formula & case & functional & remark & lg(k$_{des}$/s⁻¹) at T = 200 °C & lg(k$_{des}$/s⁻¹) at T = 300 °C & lg(k$_{des}$/s⁻¹) at T = 400 °C \\
\hline
Al(CH3)2Cl adsorbed on Al-terminated NiAl(100) & - & detailed balance with unit sticking on r²SCAN+rVV10//rev-vdW-DF2 & the same calculation in rev-vdW-DF2 missed its lab check on binding energies & -4.6 & -0.7 & 2.0 \\
HF on the Si-terminated ZrSi$_{2}$(021) surface (axes c < a < b) & - & detailed balance with unit sticking on r²SCAN+rVV10//rev-vdW-DF2 & the same calculation in rev-vdW-DF2 missed its lab check on binding energies & 9.6 & 10.6 & 11.2 \\
Ir(acac)3 adsorbed on Ir(100) & acac: acetylacetonate & detailed balance with unit sticking on optB88-vdW//rev-vdW-DF2 & the same calculation in rev-vdW-DF2 missed its lab check on binding energies & -11.0 & -5.2 & -1.1 \\
AlCl₂F adsorbed on the ZrAl₃(110) surface, D0₂₃ structure, Al-terminated & - & detailed balance with unit sticking on RPBE//rev-vdW-DF2 & the same calculation in rev-vdW-DF2 missed its lab check on binding energies & 1.4 & 4.1 & 5.9 \\
Al-terminated Ni$_{2}$Al$_{3}$(10$\bar{1}$1) with adsorbed AlH(N(CH$_{3}$)$_{2}$)2 & - & detailed balance with unit sticking on optB88-vdW//rev-vdW-DF2 & the same calculation in rev-vdW-DF2 missed its lab check on binding energies & -14.6 & -8.6 & -4.4 \\
RuO$_{2}$ on Al/Ru-terminated RuAl(110) & - & detailed balance with unit sticking on rev-vdW-DF2 & this method missed its lab check on binding energies & -37.3 & -27.7 & -21.0 \\
CH$_{3}$CCH* on Rh(100) & - & detailed balance with unit sticking on rev-vdW-DF2 & this method missed its lab check on binding energies & -17.3 & -11.3 & -7.1 \\
H2O adsorbed on Al/Cu-terminated θ-CuAl2(101) & - & detailed balance with unit sticking on rev-vdW-DF2 & this method missed its lab check on binding energies & 10.1 & 11.0 & 11.6 \\